Cu2MgS3SeSi [Cm, No. 8]
functional: MS0
theoretical E_gap: 1.99 eV

PtTe [R-3m, No. 166], +2.4% uniaxial strain along [1-100], other dimensions held
functional: r²SCAN+D3(BJ)
mean density of states in a window of roughly ±0.2 eV centred on E_F: 0.445 states/eV per atom
average electron speed at the Fermi level: 8.117 10⁵ m/s
strain energy: 5.696 meV/atom
σ (uniaxial, tension positive): 3.245 GPa

Pd3Pt [Cmmm, No. 65]
functional: optPBE-vdW
lowest q = 0 optical phonon frequency ν_opt (minus sign if imaginary): 95.68 1/cm

MgFePt2 [P4/mmm], -0.5% biaxial strain in the (001) plane
functional: LDA
net spin moment: 0.84 μB per atom

C4MoTi6Zr [R3m, No. 160]
functional: HSE06
mean density of states in a window of roughly ±0.4 eV centred on E_F: 0.474 states/eV per atom

BiC2O3 [C2/m, No. 12]
functional: rVV10
compression modulus: 45 GPa

MgRhCu2 [P4/mmm]
functional: RPA@r²SCAN
ΔE_f: -0.19 eV per atom

Cu3Ga4Pt [P4/mmm, No. 123]
functional: PET-OMat-S (machine-learned potential)
ΔE_f: -0.11 eV per atom

NaNbTe2 [P-6m2, No. 187]
functional: WC+SOC
remark: doubtful: the gap is so narrow that the bands may be inverted
harmonic average of the effective mass of holes over crystal directions: 0.499 mₑ

Cu7Rh [P4/mmm, No. 123]
functional: r²SCAN
average volume per atom: 11.8 A^3/atom

BCu2GaS4 [I-4, No. 82], +4.5% uniaxial strain along [100], other dimensions held
functional: rev-vdW-DF2
theoretical E_gap: 1.43 eV

C4Ge3Si3 [Imm2, No. 44]
functional: HISS
mean density of states in a window of roughly ±0.2 eV centred on E_F: 0.080 states/eV per atom

AgCaO2 [P4/mmm, No. 123], on the lattice of SrAgO2
functional: LDA
mean density of states in a window of roughly ±0.2 eV centred on E_F: 0.153 states/eV per atom
average electron speed at the Fermi level: 8.273 10⁵ m/s

SnSi3 [Cm], +3% biaxial strain in the (001) plane, other dimensions held
functional: r²SCANh
theoretical smallest valence-to-conduction band gap at the same k-point: 1.264 eV

GeSi2Sn [Cm, No. 8]
functional: HSE06
theoretical E_gap: 0.34 eV

C3Si2Ti [P3m1, No. 156]
functional: HSE06
theoretical E_gap: 1.57 eV

Mo2W [P-1, No. 2], -1.5% biaxial strain in the (010) plane
functional: r²SCAN
average volume per atom: 15.5 A^3/atom

CN3Nb2Ta2 [P3m1, No. 156]
functional: optB88-vdW
mean density of states in a window of roughly ±0.2 eV centred on E_F: 0.536 states/eV per atom

PdPtW [Cmcm, No. 63], +3.6% biaxial strain in the (100) plane, other dimensions held
functional: HSEsol
mean density of states in a window of roughly ±0.2 eV centred on E_F: 0.508 states/eV per atom
strain energy: 79.77 meV/atom
mean in-plane normal stress in the tension-positive convention: 22.15 GPa

O3W [Pm-3m, No. 221], +4.5% shear strain between [001] and [110]
functional: HSE06
mean distance to the closest neighbouring atom: 1.892 Å
minimum first-shell distance around O: 1.891 Å
longest center-to-vertex distance in the O coordination polyhedron: 1.892 Å

CdCl6CsTl [P312, No. 149], +1.5% biaxial strain in the (0001) plane
functional: r²SCAN+rVV10
average volume per atom: 34.0 A^3/atom

Br3FI4 [Imm2, No. 44]
functional: r²SCAN+D3(BJ)
average distance from F to its 2 nearest neighbors: 2.230 Å

AgY2Zr2 [I4/mmm, No. 139]
functional: HSE06
average volume per atom: 25.3 A^3/atom

Cs2PbSSe3Zn2 [Cm, No. 8]
functional: PBEsol+D3(BJ)
harmonic average of the effective mass of holes over crystal directions: 1.033 mₑ

AlLa6SnZn4 [I4/mmm, No. 139]
functional: SevenNet-l3i5 (machine-learned potential)
ΔE_f: -0.41 eV per atom

Al6N5P [P31m, No. 157], +1.2% biaxial strain in the (0001) plane
functional: r²SCAN
lowest q = 0 optical phonon frequency ν_opt (minus sign if imaginary): 213.2 1/cm
directionally averaged lattice thermal conductivity κ_L at 300 K: 68.24 W/m·K
basal-plane (⊥ c) lattice thermal conductivity at T = 300 K: 64.63 W/m·K
lattice thermal conductivity κ_L along c at 300 K: 75.48 W/m·K
isotropic average of the lattice thermal conductivity tensor at 300 K in the absence of isotopic disorder: 68.27 W/m·K

BaGa3Ru [I4mm, No. 107]
functional: optB88-vdW
mean density of states in a window of roughly ±0.2 eV centred on E_F: 0.621 states/eV per atom

orthorhombic perovskite BaO3Ti
functional: HSE06
theoretical E_gap: 3.74 eV
experiment: BaO3Ti (tetragonal perovskite): band gap = 3.2 eV (approximate value)

Hf2Ru3Ni [R-3m]
functional: PET-OMat-S (machine-learned potential)
elastic stiffness c44: 57.27 GPa
Poisson's ratio (Voigt–Reuss–Hill average): 0.366
polycrystalline longitudinal sound velocity: 4.780 km/s
polycrystalline shear wave velocity: 2.195 km/s
θ_D from elastic constants: 294.1 K

LiCu3 [Pmm2]
functional: GGA-PBEsol
compression modulus: 111 GPa

ScAl3N4 [Amm2], at 4 GPa
functional: PBEsol on HSE06 bands with spin–orbit coupling
μ_n (directional avg., T = 300 K): 352.6 cm2/V·s

In4NSb3 [Pmm2]
functional: PET-OMat-S (machine-learned potential)
lowest q = 0 optical phonon frequency ν_opt (minus sign if imaginary): 32.75 1/cm